According to anisotropic Eliashberg theory in PBEsol, Ti2NbGa in Cmcm, No. 63 has a superconducting temperature by anisotropic Eliashberg theory of 1.1 K.
According to anisotropic Eliashberg theory in PBEsol, La3Sb in Pm-3m, No. 221 has a superconducting temperature by anisotropic Eliashberg theory of 4.5 K.